## magnesium germanium arsenide (MgGeAs₂) in I-42d, (1 1 0) face
r²SCAN+rVV10 results
surface energy per unit area: 0.79 J m-2

## Rb2CN2 in C2/m
r²SCAN+rVV10 results
density: 3.48 g/cm^3
decomposition energy (negative if stable): -305 meV/atom
cohesive energy per atom: 4.40 eV per atom

## NaZr3N4 in R-3m
r2SCAN results
cell volume per atom: 12.7 Å^3/atom

## GeSeS in I2₁2₁2₁
HSE06 results
calculated band gap E_g: 2.90 eV

## Y₃Fe₂Ga₃O₁₂ (yttrium iron gallium oxide) in Ia-3d
r2SCAN results
cell volume per atom: 11.7 Å^3/atom

## Ti₂NbGe₂ (titanium niobium germanide) in P4/mbm, (2 2 1) face
r2SCAN results
WF: 4.27 eV

## Ba₂₄CuSn₇O₄₀ (barium copper tin oxide) in I-4
r2SCAN results
E_form: -2.49 eV per atom

## ZnAg₂SiTe₄ in I-4, temperature: 300, carriers: electrons, doping: 19
strained cells' stresses (r²SCAN+rVV10) results
longitudinal (P-wave) modulus fed into AMSET: 73 GPa

## Ho-Ag-Sn compound Ho₃Ag₄Sn₄ in Immm
r2SCAN results
remark: 4f moments left out
magnetic moment per atom: 0.00 μ_B/atom

## Er2SbSe in Pmmn, (010) surface
r2SCAN results
ΔE_ads of undissociated NH₃ at the r²SCAN level: -1.07 eV

## NbTiBi₂NdO₉ in P2₁
r2SCAN results
ε_STH − ε_VBM: 1.23 eV
energy gain upon hole self-trapping: 0.474 eV

## Hf5NbC6 in C2/m
r2SCAN results
E_form: -1.03 eV per atom

## Ag₈Ge₄OSe₄S₇ in P1
r²SCANh results
E_form: -0.34 eV per atom

## barium pyrovanadate (Ba₂V₂O₇) in P-1, Bi_V center
the study of a defect (r²SCAN, along one configuration coordinate) results
full width at half-maximum (FWHM) of the defect-related PL band at room temperature: 0.67 eV
Huang–Rhys parameter S of the defect center: 21.5

## Pu-Pd compound PuPd₈ in I4/mmm, (2 1 1) face
r2SCAN results
WF: 4.35 eV

## Ge₃Se₄ in R-3m
r²SCAN+rVV10 results
B_0: 44 GPa

## Ag₇InP₈O₂₈ in C2
r2SCAN results
B_0: 94 GPa

## half-Heusler SnPtTi
r2SCAN results
E_form: -0.94 eV per atom

## Nd₃FeO₆ (neodymium iron oxide) in Cmc2₁, (0 2 1) face
r²SCAN+U results
surface energy per unit area: 1.28 J m-2

## BaBi₂O₆ (barium bismuth oxide) in P-31m
r2SCAN results
E_form: -1.50 eV per atom

## stibioclaudetite (SbAsO₃)
evGW0 results
calculated band gap E_g: 5.47 eV

## CsCl-type magnesium oxide
r2SCAN results
magnetic moment per atom: 0.00 μ_B/atom

## HfSn₆Te₈ (hafnium tin telluride) in R-3
r²SCAN+rVV10 results
cell volume per atom: 35.2 Å^3/atom

## Mo-Ru compound MoRu₃ in P-6m2, dilute Ga impurity
r2SCAN results
solution energy of Ga: -0.69 eV
gallium solution energy E_sol at saturation: 0.15 eV
ΔV per Ga atom: -1.3 Å^3

## Li₃UO₄ (lithium uranium oxide) in I4/mmm
r2SCAN results
density: 6.42 g/cm^3
decomposition energy (negative if stable): -37 meV/atom
cohesive energy per atom: 5.51 eV per atom

## Pt₂Te (platinum telluride) in P6₃/mmc, (10-11) face
r2SCAN results
WF: 4.81 eV

## thallium hexafluorogermanate (Tl₂GeF₆) in Fm-3m
r2SCAN results
E_form: -2.46 eV per atom

## Ag₃Sb₄Te₈ in C2/m
a search for surface states (r²SCAN+rVV10, from the crystal's gap and with no slab) results
remark: with no slab calculated
calculated surface electronic gap from a semilocal exchange-correlation functional: 0.00 eV

## CsTbCdTe₃ (cesium terbium cadmium telluride) in Cmcm
HSE06+D3 results
remark: 4f levels left out
calculated band gap E_g: 2.03 eV

## Zn3BeO4 in I-42m
r²SCAN+rVV10 results
E_form: -1.97 eV per atom

## Th₄Ru₇Sb₆ (thorium ruthenium antimonide) in Im-3m, (1 1 1) face
r²SCAN+rVV10 results
surface energy per unit area: 1.50 J m-2

## Cr5Si in P-3m1, (01-12) surface
RPBE results
DFT (RPBE) adsorption energy for O*: -1.64 eV